DFT results

Formula	Case	Theory	Remark	on-site spring constant k$_{min}$ of chlorine in the most compliant direction [eV/Å²]	on-site force constant of Cl along the intermediate principal axis [eV/Å²]	Largest eigenvalue of the on-site force-constant matrix of Cl [eV/Å²]
corundum-type gallia	Cl replacing O, q = +1	HSE06 hybrid DFT	-	7.3	15.5	21.6
indium(III) phosphide (InP)	Cl replacing P, charge-neutral defect, Cl relaxed from the lattice site to an interstitial-like position next to a vacancy	DFT (PBEsol)	rough, as an atom is too loosely held to be harmonic	0.4	2.8	6.6